Computed values

CaGeF6 (space group P-31c) was studied in DFT-r2SCAN, where its density equals 3.40 g/cm³, its energy above competing phases equals -35 meV/atom and its cohesive energy equals 4.70 eV/atom.